Computed values

Crystal, System, Functional, Remark, Result
the reaction Ti(CH3CH(CH3)O)4* → Ti(CH3CH(CH3)O)3* + CH3CH(CH3)O* on Si/Ti-terminated Ti5Si3(0001), -, rev-vdW-DF2, this method puts whole depositions too far uphill; the program warned about an electronic state, ΔE_rxn (species adsorbed separately) -1.67 eV
uncoated GaN(10-10) substrate, "ordered monolayer of the amine C8H19N (R-NH2 → RNH2*, R = octyl), 4.06 molecules/nm², 2 per cell", r2SCAN+rVV10 on rev-vdW-DF2 geometries, "not checked against measurements; protons moved, so the layer isn't quite the equation's product", grafting energy per molecule from the vapour onto the ungrafted surface (favourable when negative) -2.66 eV
Ti on Ga's site with added H near the interface of amorphous Al2O3 on β-Ga2O3(-201), site 2.3 Å deep in the β-Ga2O3 layer from interface 1, HSE06 hybrid DFT, one site in one model; shallow levels aren't counted; its depth differs with its charge, stable charge with the Fermi level at the VBM of β-Ga2O3 2 e; stable defect charge with Fermi energy at the conduction band bottom of β-Ga2O3 1 e
polar orthorhombic HfO2 (space group 29) with cation-site Sc at 6.25% and compensating O vacancies on 1.56% of the O sublattice, "in-plane lattice fixed to the polar phase's (111) plane at -2% biaxial strain, most stable orientation of this phase, one Hf30Sc2O63 special quasirandom structure", DFT (PBEsol), not checked against measurements, ΔE vs. polar Pca21 film -1.1 meV per formula unit
α-cristobalite SiO2(101) surface with a single-silanol density of 4.9 nm⁻², "reaction O-H* + CrCp2 → O-Cr(C5H5)* + CpH (first ligand exchange), 1.63 nm² surface cell", r2SCAN+rVV10, not checked against measurements, "adsorption energy before reaction (negative if bound) -0.75 eV; reaction energy with both reactants and products at infinite separation 0.76 eV; energy of reaction from isolated reactants to isolated products, at the best site identified 0.05 eV; energy of the adsorbed products relative to the separated reactants, before desorption -0.54 eV; desorption energy of the gaseous product 1.30 eV"
"SiHCl3(ads) → SiHCl2(ads) + Cl(ads) on Si-terminated CoSi2(111), iPr-dad-precovered at 0.7 nm⁻²", "1.49 nm² cell, iPr-dad: 1,4-diisopropyl-1,4-diazabutadiene", r2SCAN+rVV10//rev-vdW-DF2, not checked against measurements, ΔE_rxn (species adsorbed separately) -1.10 eV
bare TiSi2 (001) substrate (C54 phase), "surface Ti atom (bonded to H and 8 Si, and to Si of the adsorbate; level with the adsorbate-free surface's top heavy atom; one of 2 alike) beside intact adsorbed SiH3, adsorbate coverage of 0.64 per nm²", RPBE ΔSCF on r2SCAN+rVV10 geometries, "its lab check passed, but had no case like this; the thin slab distorts; the surface is metastable, as it has a lower form; its calibration, in a metal, may not carry over", Ti 2p3/2 core-level binding energy relative to EF (calibrated against one experimental peak) 453.91 eV
amorphous 1:3:6 indium-gallium-zinc oxide, "O atom (bonded to 2 In and 1 Zn; 1.66 Å from the defect) at interstitial H (charge +1; as a hydroxyl; nearest metals Zn at 2.3 Å, Zn at 2.4 Å, Zn at 2.8 Å, Zn at 2.9 Å and In at 2.9 Å)", r2SCAN meta-GGA, "not checked against measurements; a learned potential made the glass; without the cell's charged background, about 0.2 eV higher per unit of positive charge; with the core hole its sign may differ", initial-state oxygen 1s core-electron binding energy minus its mean value in the film without defects 0.19 eV; initial-state O 1s core-level binding energy shift relative to the same atom in the defect-free structure 0.37 eV
dissociation of adsorbed CO2 into adsorbed CO and O on O-precovered Ir(211) (9.1 O atoms per nm²), surface cell area 1.09 nm², RPBE//rev-vdW-DF2, "the layer rearranges into a higher form than its reference, and a lower one may exist; the layer has a lower arrangement that the search missed; the search may have missed a lower arrangement of the layer", transition-state energy relative to the separately adsorbed products 1.12 eV
the second intermediate in the aqueous cleavage of the Si-N bond of Si(CH2SiH3)(OH)2-NHSiH3 (a cluster model of SiCN) by water (helped by NH3), "3 further explicit waters, etchant at 1 mol/L, associative path; at this point: adduct", B3LYP-D4/C-PCM, -, Si–N distance to the leaving group 2.171 angstrom
pristine NiSi(010) in the Pnma setting with b as the smallest lattice parameter, "surface Si atom (bonded to 4 Ni, and to S of the adsorbate; level with the adsorbate-free surface's top heavy atom) beside reacted BuSH (split into C4H9S (on Si) and H (on Si)), adsorbate coverage of 0.89 per nm²", PBEsol ΔSCF on r2SCAN+rVV10 geometries, "its lab check passed, but had no case like this; the thin slab distorts; the surface is metastable, as it has a lower form; other products may be lower", Si 2p3/2 core-level binding energy relative to EF (calibrated against one experimental peak) 99.66 eV; Si 2p3/2 core-level shift with respect to the substrate line -0.11 eV
gas-phase reaction HfCp2Cl2 + SiH(OSiH3)3 → HfHCpCl2 + Si(OSiH3)3(cyclo[CHCHCHCHCH]), second reactant: a molecular model of a hydride; surface modeled: silica, transition-state theory with Eckart tunneling on ωB97M-V//ωB97X-D3(BJ), not checked against measurements, log10(k∞/k_coll) at 100 °C -30.4; log10(k∞/k_coll) at 200 °C -25.6; log10(k∞/k_coll) at 300 °C -22.3; log10(k∞/k_coll) at 400 °C -20.1